DFT results

LaCuNb2O7Br (space group P4/mmm) by PBEsol+SOC → density of states N(E) averaged over approximately EF ± 0.4 eV 0.190 states/eV per atom